compound; space group; functional; atomic volume [Å³/atom]
AsBK₃P; Cc; MACE-MPA-0 (machine-learned potential); 30.1